{"formula": "Cs2SnH6", "sg": "P-3m1", "xc": "MACE-MPA-0 (machine-learned potential)", "C44 [GPa]": 4.24, "ν (Hill average)": 0.328, "longitudinal acoustic velocity (polycrystalline average) [km s⁻¹]": 2.451, "speed of sound (shear waves, polycrystal) [km s⁻¹]": 1.239, "Debye temperature derived from elastic moduli [K]": 153.2}
{"formula": "rhombohedral C3GeSi6", "sg": "#160", "xc": "PET-OMat-S (machine-learned potential)", "C44 [GPa]": 74.59, "ν (Hill average)": 0.252, "Vickers hardness (empirical model) [GPa]": 10.63, "longitudinal acoustic velocity (polycrystalline average) [km s⁻¹]": 8.100, "speed of sound (shear waves, polycrystal) [km s⁻¹]": 4.663, "Debye temperature derived from elastic moduli [K]": 636.5}
{"formula": "tetragonal SrZn3Si", "sg": "#107", "xc": "PET-MAD-S 1.6 (machine-learned potential)", "C44 [GPa]": 51.96, "ν (Hill average)": 0.229, "longitudinal acoustic velocity (polycrystalline average) [km s⁻¹]": 4.666, "speed of sound (shear waves, polycrystal) [km s⁻¹]": 2.765, "Debye temperature derived from elastic moduli [K]": 341.0}
{"formula": "HgZn3Se3Te", "sg": "R3m", "xc": "Stillinger-Weber (force field)", "C44 [GPa]": 19.44, "ν (Hill average)": 0.327, "longitudinal acoustic velocity (polycrystalline average) [km s⁻¹]": 4.007, "speed of sound (shear waves, polycrystal) [km s⁻¹]": 2.031, "Debye temperature derived from elastic moduli [K]": 230.7}
{"formula": "tetragonal Ta2RhSi2", "sg": "#127", "xc": "PET-OMat-S (machine-learned potential)", "remark": "doubtful: it relaxed to a cell whose proportions differ from the given one's by over 8%", "C44 [GPa]": 117.5, "ν (Hill average)": 0.280, "longitudinal acoustic velocity (polycrystalline average) [km s⁻¹]": 5.364, "speed of sound (shear waves, polycrystal) [km s⁻¹]": 2.964, "Debye temperature derived from elastic moduli [K]": 397.1}
{"formula": "trigonal Mg2Y3Sn", "sg": "#164", "xc": "PET-OMAD-S (machine-learned potential)", "C44 [GPa]": 22.02, "ν (Hill average)": 0.287, "longitudinal acoustic velocity (polycrystalline average) [km s⁻¹]": 4.158, "speed of sound (shear waves, polycrystal) [km s⁻¹]": 2.272, "Debye temperature derived from elastic moduli [K]": 255.6}
{"formula": "tetragonal Ni2AuPb", "sg": "#123", "xc": "SevenNet-0 (machine-learned potential)", "C44 [GPa]": 28.60, "ν (Hill average)": 0.409, "longitudinal acoustic velocity (polycrystalline average) [km s⁻¹]": 3.375, "speed of sound (shear waves, polycrystal) [km s⁻¹]": 1.323, "Debye temperature derived from elastic moduli [K]": 177.5}
{"formula": "Zr4Cu", "sg": "I4/mmm", "xc": "MACE-MPA-0 (machine-learned potential)", "C44 [GPa]": 51.65, "ν (Hill average)": 0.347, "longitudinal acoustic velocity (polycrystalline average) [km s⁻¹]": 4.553, "speed of sound (shear waves, polycrystal) [km s⁻¹]": 2.204, "Debye temperature derived from elastic moduli [K]": 267.4}
{"formula": "tetragonal Mg4RhNi", "sg": "#123", "xc": "PBEsol", "C44 [GPa]": 60.81, "ħω_p (directional average) [eV]": 5.224, "in-plane Drude plasma frequency [eV]": 4.973, "c-axis Drude plasma frequency [eV]": 5.692, "direction-averaged ρλ [10⁻¹⁶ Ω m²]": 12.55, "basal-plane ρλ [10⁻¹⁶ Ω m²]": 12.63}
{"formula": "VNbP2", "sg": "P-3m1", "xc": "PET-OMat-S (machine-learned potential)", "C44 [GPa]": 188.5, "ν (Hill average)": 0.233, "longitudinal acoustic velocity (polycrystalline average) [km s⁻¹]": 7.149, "speed of sound (shear waves, polycrystal) [km s⁻¹]": 4.220, "Debye temperature derived from elastic moduli [K]": 567.3}
{"formula": "tetragonal KLiZnSe2", "sg": "#119", "xc": "PET-OMAD-S (machine-learned potential)", "C44 [GPa]": 8.90, "ν (Hill average)": 0.266, "longitudinal acoustic velocity (polycrystalline average) [km s⁻¹]": 3.486, "speed of sound (shear waves, polycrystal) [km s⁻¹]": 1.969, "Debye temperature derived from elastic moduli [K]": 230.9}
{"formula": "trigonal MgLaNi2Si2", "sg": "#164", "xc": "PET-OMat-S (machine-learned potential)", "C44 [GPa]": 53.45, "ν (Hill average)": 0.270, "longitudinal acoustic velocity (polycrystalline average) [km s⁻¹]": 5.604, "speed of sound (shear waves, polycrystal) [km s⁻¹]": 3.146, "Debye temperature derived from elastic moduli [K]": 405.2}